Computed values

hybrid DFT (HSE06) gives Ag2GeBr6 (space group C2/m) a calculated electronic band gap of 1.46 eV.
DFT (r2SCAN) predicts that Tl3In2F7 (space group Amm2) has a formation energy per atom of -2.25 eV atom⁻¹.